With HSE06, we obtain for TaCu (P-6m2) a Debye temperature Θ<sub>D</sub> from the average sound velocity of 280.7 K.
With PET-OMAD-S (machine-learned potential), we obtain for Mg<sub>2</sub>CaTe<sub>3</sub> (#63) a Debye temperature Θ<sub>D</sub> from the average sound velocity of 163.3 K.
With PBEsol, we obtain for Ti2W (I4/mmm) a Debye temperature Θ<sub>D</sub> from the average sound velocity of 278.3 K.
With PET-OMat-S (machine-learned potential), we obtain for PtTa (#166) a Debye temperature Θ<sub>D</sub> from the average sound velocity of 246.3 K.
Calculations on SnPtTe4 (Imma) with PBEsol yield a Debye temperature Θ<sub>D</sub> from the average sound velocity of 140.3 K.
Calculations on K2CsOBr (P4/mmm) with r2SCAN yield a Debye temperature Θ<sub>D</sub> from the average sound velocity of 198.4 K.
Calculations on HgHfO3 (R-3c) with SevenNet-l3i5 (machine-learned potential) yield a Debye temperature Θ<sub>D</sub> from the average sound velocity of 360.5 K.
With MACE-MPA-0+D3(BJ) (machine-learned potential), we obtain for Sc2Al2GeO8 (C2/m) a Debye temperature Θ<sub>D</sub> from the average sound velocity of 624.7 K.
Calculations on InSrGeH (#156) with HISS yield a Debye temperature Θ<sub>D</sub> from the average sound velocity of 305.0 K.
With PBEsol, we obtain for K<sub>2</sub>NaI<sub>3</sub> (#164) a Debye temperature Θ<sub>D</sub> from the average sound velocity of 138.2 K.
With SevenNet-0 (machine-learned potential), we obtain for CaBi2S4 (C2/m) a Debye temperature Θ<sub>D</sub> from the average sound velocity of 187.6 K.
Calculations on AlIn<sub>2</sub>BAs<sub>4</sub> (#38) with PBEsol yield a Debye temperature Θ<sub>D</sub> from the average sound velocity of 303.8 K.
With PBEsol, we obtain for CdK<sub>3</sub>H<sub>5</sub> (#140) a Debye temperature Θ<sub>D</sub> from the average sound velocity of 281.1 K.
Calculations on AgLi<sub>3</sub>I<sub>4</sub> (#121) with PBEsol yield a Debye temperature Θ<sub>D</sub> from the average sound velocity of 116.6 K.
Calculations on Cu3VS3Te (R3m) with PBEsol yield a Debye temperature Θ<sub>D</sub> from the average sound velocity of 293.2 K.
With PBEsol, we obtain for Sn<sub>2</sub>GaLiO<sub>6</sub> (#146) a Debye temperature Θ<sub>D</sub> from the average sound velocity of 543.1 K.
Calculations on Al<sub>2</sub>RhRu<sub>2</sub>Ti (#65) with PBEsol yield a Debye temperature Θ<sub>D</sub> from the average sound velocity of 512.0 K.
Calculations on Ba<sub>4</sub>AsTe<sub>2</sub>I (#139) with PBEsol yield a Debye temperature Θ<sub>D</sub> from the average sound velocity of 172.5 K.
Calculations on AlSc<sub>3</sub>GeO<sub>8</sub> (#8) with MACE-MPA-0+D3(BJ) (machine-learned potential) yield a Debye temperature Θ<sub>D</sub> from the average sound velocity of 524.8 K.
With PBEsol, we obtain for SnHgCu<sub>2</sub>Se<sub>2</sub>Te<sub>2</sub> (#42) a Debye temperature Θ<sub>D</sub> from the average sound velocity of 191.9 K.
With PBEsol, we obtain for V<sub>2</sub>Hf<sub>2</sub>CN<sub>3</sub> (#123) a Debye temperature Θ<sub>D</sub> from the average sound velocity of 632.8 K.
With HSE06, we obtain for Hf<sub>4</sub>CN (#65) a Debye temperature Θ<sub>D</sub> from the average sound velocity of 396.3 K.
With r2SCAN, we obtain for BiScRa<sub>2</sub>O<sub>6</sub> (#225) a Debye temperature Θ<sub>D</sub> from the average sound velocity of 418.4 K.
With rev-vdW-DF2, we obtain for PtLa<sub>2</sub>Se (#166) a Debye temperature Θ<sub>D</sub> from the average sound velocity of 204.0 K.